With ωB97M-V//r²SCAN+rVV10, we obtain for HfCl4 adsorbed on a full inhibitor layer of butyl(dimethylamino)dimethylsilane (bound by SiMe2(nBu)(NMe2) + H* → SiC6H15* + C2H7N; 2.1 per nm²) on a-SiO2 (4.1 OH/nm²) (lateral cell area: 1.45 nm²) (remark: not checked against measurements; one patch of a glass that a learned potential made; the slab has a lower form) a molecular adsorption energy (negative if bound) of -0.96 eV.
Calculations on tetrakis(dimethylamido)hafnium adsorbed on a full inhibitor layer of thiophene (bound by thiophene → C4H3S* + ½ H2; 4.7 per nm²) on bare Cu(111) (1.48 nm² cell) with optB88-vdW//r²SCAN+rVV10 (remark: not checked against measurements) yield a molecular adsorption energy (negative if bound) of -0.72 eV.
With rev-vdW-DF2//r²SCAN+rVV10, we obtain for tricarbonyl(trimethylenemethane)ruthenium adsorbed on a full inhibitor layer of bis(dimethylamino)dimethylsilane (bound by SiMe2(NMe2)2 → SiC6H17N2* + ½ H2; 1.9 per nm²) on bare Ru(0001) (1.57 nm² cell) (remark: not checked against measurements) a molecular adsorption energy (negative if bound) of -0.39 eV.
Calculations on Mo(CO)6 adsorbed on a full inhibitor layer of pivalic acid (bound by tBuCOOH → C5H9O* + O* + ½ H2; 2.6 per nm²), less one molecule per cell, on clean Mo(110) surface (lateral cell area: 1.54 nm²) with optB88-vdW//r²SCAN+rVV10 (remark: not checked against measurements) yield a molecular adsorption energy (negative if bound) of -0.94 eV.
Calculations on tricarbonyl(trimethylenemethane)ruthenium adsorbed on a full inhibitor layer of acetylacetone (enol) (bound by Hacac + OH* → C5H7O2* + H2O; 3.6 per nm²) on a-Al2O3 (7.2 OH/nm²) (lateral cell area: 1.11 nm²) with r²SCAN+rVV10 (remark: not checked against measurements; one patch of a glass that a learned potential made; the slab has a lower form) yield a molecular adsorption energy (negative if bound) of -0.57 eV.
Calculations on H2 adsorbed on a full inhibitor layer of butanethiol (bound by BuSH → C4H9* + S* + ½ H2; 2.7 per nm²) on clean W(110) surface (lateral cell area: 1.48 nm²) with rev-vdW-DF2//r²SCAN+rVV10 (remark: r2SCAN+rVV10 missed its lab check on layers' densities and losses) yield a molecular adsorption energy (negative if bound) of -0.08 eV.
With r²SCAN+rVV10, we obtain for tetrakis(dimethylamido)hafnium adsorbed on clean (100)-oriented TiN surface (lateral cell area: 1.16 nm²) (remark: not checked against measurements) a molecular adsorption energy (negative if bound) of -3.03 eV.
Calculations on butylamine adsorbed on amorphous Si3N4, surface groups: 4.3 NH2/nm² + 4.3 NH/nm² (lateral cell area: 1.16 nm²) with ωB97M-V//r²SCAN+rVV10 (remark: not checked against measurements; one patch of a glass that a learned potential made; the slab has a lower form) yield a molecular adsorption energy (negative if bound) of -0.92 eV.
Calculations on MoO2Cl2 adsorbed on a full inhibitor layer of aniline (bound by aniline + OH* → C6H6N* + H2O; 4.2 per nm²) on amorphous HfO2 with 6.7 OH per nm² (1.19 nm² cell) with optB88-vdW//r²SCAN+rVV10 (remark: not checked against measurements; one patch of a glass that a learned potential made) yield a molecular adsorption energy (negative if bound) of -0.58 eV.